Simulation summary

Calculations on the reaction Ru(C6H6)(chd·H)* + H2 → Ru(chd·H)(H2)* + C6H6 (with further changes of bonds) on methylated amorphous SiO2 (a model of SiOCH), with 2.8 Si-CH3 and 1.4 OH per nm², carrying the product of O-H* + Ru(C6H6)(chd) → O-Ru(C6H6)(chd·H)* (1.45 nm² supercell, gas pressure 10 Pa) with transition-state theory on rev-vdW-DF2//r2SCAN+rVV10 (remark: not checked against measurements; a lower path may exist; one patch of a glass that a learned potential made; the slab may have a lower form) yield an Arrhenius activation energy of the reaction from the adsorbed state at 250 °C of 1.16 eV, a log k (base 10, k in s⁻¹) for the surface reaction from the adsorbed state at 250 °C of 1.0 and a log10 of the probability of reaction per gas-surface collision at 250 °C of -12.0.
With HSE06, we obtain for O-deficient monoclinic Hf0.5Zr0.5O2 (P21/c) with 1.56% of O sites vacant and uncompensated (stress-free, Hf16Zr16O63 SQS supercell, one configuration) (remark: not checked against measurements) a computed bandgap energy (counting any defect levels) of 2.4 eV.